DFT results

| Compound | Space group | Functional | Remark | E_f [eV/atom] |
|---|---|---|---|---|
| triclinic CuHg₂GaTe₂SeS | P1 | vdW-DF-cx | doubtful: it includes the strain energy of another functional's geometry | -0.22 |
| LaRuAsO | P4/nmm | MACE-MPA-0 (machine-learned potential) | - | -1.96 |
| rhombohedral SrCdSn₂O₆ | R3 | MACE-MPA-0 (machine-learned potential) | - | -1.98 |
| hexagonal BaNiZn | P6₃/mmc | r2SCAN+rVV10 | - | -0.05 |